Simulation summary

At the PET-OMat-S (machine-learned potential) level, tetragonal BaZn2Ga2 (#129) (remark: without LO-TO splitting) shows a maximum zone-center phonon frequency (no LO-TO splitting) of 161 cm⁻¹.

According to DFT-PBEsol, rhombohedral Be3ZnS2Se2 (#160) (remark: without LO-TO splitting) has a maximum zone-center phonon frequency (no LO-TO splitting) of 612 cm⁻¹.

At the SevenNet-l3i5 (machine-learned potential) level, orthorhombic CrNb2CN2 (#71) (remark: without LO-TO splitting) shows a maximum zone-center phonon frequency (no LO-TO splitting) of 606 cm⁻¹.

According to DFT-PBE, CuSn4 (Ccce) (remark: without LO-TO splitting) has a maximum zone-center phonon frequency (no LO-TO splitting) of 146 cm⁻¹.

At the PET-OMat-S (machine-learned potential) level, Fe3CoB2 (Fmm2) (remark: without LO-TO splitting) shows a maximum zone-center phonon frequency (no LO-TO splitting) of 541 cm⁻¹.

At the PET-OMat-S (machine-learned potential) level, trigonal Zn3SSeTe (#156) (remark: without LO-TO splitting) shows a maximum zone-center phonon frequency (no LO-TO splitting) of 289 cm⁻¹.

At the DFT-PBE level, PtPdSi2 (Pmc21) (remark: without LO-TO splitting) shows a maximum zone-center phonon frequency (no LO-TO splitting) of 378 cm⁻¹.

At the DFT-PBE level, ZrTi2N3 (Immm) (remark: without LO-TO splitting) shows a maximum zone-center phonon frequency (no LO-TO splitting) of 559 cm⁻¹.

According to PET-OMat-S (machine-learned potential), HfZrN2 (P-6m2) (remark: without LO-TO splitting) has a maximum zone-center phonon frequency (no LO-TO splitting) of 626 cm⁻¹.

At the PET-OMAD-S (machine-learned potential) level, HfTa2C3 (Immm) (remark: without LO-TO splitting) shows a maximum zone-center phonon frequency (no LO-TO splitting) of 655 cm⁻¹.

At the DFT-PBEsol level, orthorhombic HfTa2Nb2C5 (#44) (remark: without LO-TO splitting) shows a maximum zone-center phonon frequency (no LO-TO splitting) of 657 cm⁻¹.

According to DFT-PBEsol, AgBi2S3Br (P21/m) (remark: without LO-TO splitting) has a maximum zone-center phonon frequency (no LO-TO splitting) of 289 cm⁻¹.